Computed values

## CdAlBSe4 [I-4], neutral Cd vacancy, Cd-rich
r2SCAN+rVV10 results
formation enthalpy: 3.5 eV

## PdHf$_{2}$S$_{6}$ [P$\bar{3}$m1], neutral S vacancy, sulfur chemical potential at its upper limit
r2SCAN+rVV10 results
formation enthalpy: 1.5 eV

## Sr2AlNbO6 [Fm-3m], neutral O vacancy, O-rich
DFT-r2SCAN results
formation enthalpy: 6.9 eV

## BaGa$_{2}$GeSe$_{6}$ [P1], neutral Se vacancy, selenium chemical potential at its upper limit
r2SCAN+rVV10 results
formation enthalpy: 1.6 eV

## Ca$_{2}$CdAs$_{2}$ [Cmc2$_{1}$], neutral Cd vacancy, cadmium chemical potential at its upper limit
DFT-r2SCAN results
formation enthalpy: 2.2 eV

## ZrAs$_{2}$O$_{7}$ [P2$_{1}$/c], neutral O vacancy, oxygen chemical potential at its upper limit
DFT-r2SCAN results
formation enthalpy: 2.4 eV

## malayaite (CaSnSiO$_{5}$), neutral O vacancy, oxygen chemical potential at its upper limit
DFT-r2SCAN results
formation enthalpy: 3.7 eV

## TlMnSbO$_{6}$ [P312], neutral O vacancy, oxygen chemical potential at its upper limit
r2SCAN+U results
formation enthalpy: 3.4 eV

## Sr2FeO4 [I4/mmm], neutral O vacancy, O-rich
DFT-r2SCAN results
formation enthalpy: 2.3 eV

## YCuSe2 [P2/m], neutral Se vacancy, Se-rich
DFT-r2SCAN results
formation enthalpy: 3.7 eV

## ErBiGeO$_{5}$ [Pbca], neutral O vacancy, oxygen chemical potential at its upper limit
DFT-r2SCAN results
formation enthalpy: 3.9 eV

## Ca2CdN2 [I4/mmm], neutral N vacancy, N-rich
r2SCAN+rVV10 results
formation enthalpy: 0.6 eV